{"compound": "amorphous GeS2 network", "system": "reaction S-S + HCl → S-Cl + H-S of one molecule with one S-S bond, at one 2.06 Å bond picked as typical, with the attacked S bonded to 1 S and 1 Ge, and the leaving S to 1 S and 1 Ge at an angle of 94° to the bond, at the transition state", "method": "r2SCAN+rVV10", "remark": "a learned potential made the glass", "Bader charge of the attacked S [e]": -0.06, "Bader charge of the leaving S [e]": -0.01, "Bader charge of the molecule's Cl [e]": -0.55, "Bader charge of the transferred H [e]": 0.06}